Computed values

When C on Ga's site in alpha-Ga2O3 [R-3c] is calculated with r2SCAN, the Bader charge on C for defect charge state q = +1 is 2.34 e.
When a C-for-Hf substitution (C(Hf)) in monoclinic HfO2 is calculated with r2SCAN (remark: this charge state isn't settled), the Bader charge on C for defect charge state q = +3 is 2.36 e, the Bader charge on C for defect charge state q = 0 is 2.35 e, the Bader charge on C for defect charge state q = -2 is 1.21 e and the Bader charge on C for defect charge state q = -4 is 0.12 e.
When C on Ge's site in cristobalite-like GeSe2 [I-42d] is calculated with r²SCAN+rVV10, the Bader charge on C for defect charge state q = 0 is -0.55 e and the Bader charge on C for defect charge state q = -2 is -0.55 e.
When a C-for-O substitution (C(O)) in alpha-Al2O3 [R-3c] is calculated with r2SCAN, the Bader charge on C for defect charge state q = +4 is 1.11 e, the Bader charge on C for defect charge state q = 0 is -1.74 e, the Bader charge on C for defect charge state q = -1 is -2.38 e and the Bader charge on C for defect charge state q = -2 is -3.04 e.
We ran r2SCAN on a C-for-Cd substitution (C(Cd)) in zinc-blende CdS [F-43m] and found that its Bader charge on C for defect charge state q = +2 is -0.41 e, its Bader charge on C for defect charge state q = +1 is -0.30 e and its Bader charge on C for defect charge state q = 0 is -0.53 e.
When the C interstitial (C(i)) in monoclinic As2Te3 is calculated with r²SCAN+rVV10, the Bader charge on C for defect charge state q = +4 is -1.01 e, the Bader charge on C for defect charge state q = +2 is -1.05 e, the Bader charge on C for defect charge state q = +1 is -1.08 e and the Bader charge on C for defect charge state q = 0 is -1.04 e.
When a C-for-O substitution (C(O)) in cubic Sc2O3 is calculated with r2SCAN (remark: this charge state isn't settled), the Bader charge on C for defect charge state q = +4 is 1.09 e, the Bader charge on C for defect charge state q = +3 is 0.41 e, the Bader charge on C for defect charge state q = +2 is -0.11 e, the Bader charge on C for defect charge state q = +1 is -0.60 e, the Bader charge on C for defect charge state q = -1 is -1.60 e and the Bader charge on C for defect charge state q = -2 is -1.94 e.
When C on N's site in Al7BN8 [Cm] (an ordered alloy, on the 2a site with 1 B + 3 Al neighbours at a mean 1.83 Å) is calculated with r2SCAN, the Bader charge on C for defect charge state q = +3 is -0.65 e, the Bader charge on C for defect charge state q = +2 is -1.45 e, the Bader charge on C for defect charge state q = 0 is -2.42 e and the Bader charge on C for defect charge state q = -1 is -2.97 e.